DFT results

SevenNet-l3i5 (machine-learned potential) run on Pt2Ni5(101) slab [I4/mmm, #139], 7.9 Å thick film finished: specific surface energy = 2.2 J m-2
r²SCAN run on MnP-type platinum monogermanide(110) slab [Pnma, #62], 9.4 Å thick film finished: specific surface energy = 1.3 J m-2
LDA run on ZnMoN2 [P63/mmc], (11-20) surface, 4.3 Å film (remark: doubtful: it includes the strain energy of another functional's geometry) finished: specific surface energy = 2.9 J m-2
PBEsol+D3 run on MgZn2N2 [P-3m1], (10-11) surface, 7.7 Å film (remark: doubtful: it includes the strain energy of another functional's geometry) finished: specific surface energy = 1.7 J m-2
EAM (force field) run on TiCu4 [Pnma], (001) surface, 19.2 Å film finished: specific surface energy = 1.6 J m-2
HSE06 run on NbAu2(10-10) slab [P6/mmm, #191], 8.0 Å thick film (remark: doubtful: it includes the strain energy of another functional's geometry) finished: specific surface energy = 2.1 J m-2
HSE06 run on TaNbMoMn [F-43m], (110) surface, 11.0 Å film (remark: doubtful: it includes the strain energy of another functional's geometry) finished: specific surface energy = 1.7 J m-2
HISS run on TaPd3(100) slab [Pmmn, #59], 4.5 Å thick film (remark: doubtful: it includes the strain energy of another functional's geometry) finished: specific surface energy = 1.9 J m-2
MACE-MPA-0 (machine-learned potential) run on HfTiCu [P4/nmm], (110) surface, 4.3 Å film finished: specific surface energy = 1.6 J m-2
LDA run on Cs2IrClBr5 [I4mm], (100) surface, 7.4 Å film (remark: doubtful: it includes the strain energy of another functional's geometry) finished: specific surface energy = 0.2 J m-2
SevenNet-l3i5 (machine-learned potential) run on Sc4Pt2Ag(0001) slab [R-3m, #166], 7.4 Å thick film finished: specific surface energy = 0.9 J m-2
r²SCAN+SOC run on Ge4S2SeTe(11-20) slab [R3m, #160], 7.8 Å thick film (remark: doubtful: it includes the strain energy of another functional's geometry) finished: specific surface energy = 0.2 J m-2
PBEsol run on LaPtPdGa2(100) slab [P4/nmm, #129], 6.5 Å thick film finished: specific surface energy = 1.3 J m-2
PBEsol run on Ca2Mg6Y(10-10) slab [P6/mmm, #191], 7.9 Å thick film finished: specific surface energy = 0.7 J m-2
SevenNet-0 (machine-learned potential) run on Fe2B (iron hemiboride) [I4/mcm, #140], (100)-oriented surface, 7.5 Å thick film finished: specific surface energy = 3.1 J m-2
PBEsol run on SrMgZn2(11-20) slab [R-3m, #166], 9.2 Å thick film finished: specific surface energy = 0.7 J m-2
PET-MAD-S 1.6 (machine-learned potential) run on TlO4Br(001) slab [Pnma, #62], 3.8 Å thick film finished: specific surface energy = 0.2 J m-2
r²SCAN run on Y3Rh2PdIn3(10-10) slab [P-62m, #189], 12.9 Å thick film finished: specific surface energy = 1.4 J m-2
HSE06 run on FePd5(010) slab [Cmmm, #65], 22.9 Å thick film (remark: doubtful: it includes the strain energy of another functional's geometry) finished: specific surface energy = 1.4 J m-2
PBEsol run on ZrFeNiSi2(100) slab [I-4m2, #119], 3.7 Å thick film finished: specific surface energy = 2.4 J m-2
MACE-MPA-0 (machine-learned potential) run on Ti6CoS2 [P-62m], (10-10) surface, 5.8 Å film finished: specific surface energy = 1.3 J m-2
MACE-MPA-0 (machine-learned potential) run on GaAlBAs3 [Imm2], (100) surface, 7.5 Å film finished: specific surface energy = 0.5 J m-2
r²SCAN run on In2Al [Fddd], (010) surface, 7.2 Å film finished: specific surface energy = 0.5 J m-2
PBEsol run on TlNO2 (thallous nitrite) [P3121, #152], (10-10)-oriented surface, 11.1 Å thick film finished: specific surface energy = 0.1 J m-2
r²SCAN+SOC run on MgHfBi(100) slab [P4/nmm, #129], 4.3 Å thick film finished: specific surface energy = 1.1 J m-2
PBEsol run on V2MoAu(100) slab [P4/nmm, #129], 9.2 Å thick film finished: specific surface energy = 2.6 J m-2
PBEsol run on Sr2N2F(010) slab [C2/c, #15], 8.4 Å thick film finished: specific surface energy = 0.8 J m-2
r²SCAN+SOC run on ordered Hf0.5Zr1.5N(010) slab [Amm2, #38], 15.2 Å thick film (remark: doubtful: it includes the strain energy of another functional's geometry) finished: specific surface energy = 2.2 J m-2
BLYP run on BaTiH4(11-20) slab [R-3m, #166], 6.9 Å thick film (remark: doubtful: it includes the strain energy of another functional's geometry) finished: specific surface energy = -0.3 J m-2
r²SCAN run on CaPd4In2(100) slab [P42/mnm, #136], 11.7 Å thick film finished: specific surface energy = 1.1 J m-2
HSE06 run on AmP [Fm-3m], (110) surface, 10.0 Å film (remark: doubtful: it includes the strain energy of another functional's geometry) finished: specific surface energy = 0.8 J m-2
sX-LDA run on LiAuH2(11-20) slab [R-3m, #166], 11.0 Å thick film (remark: doubtful: it includes the strain energy of another functional's geometry) finished: specific surface energy = 0.4 J m-2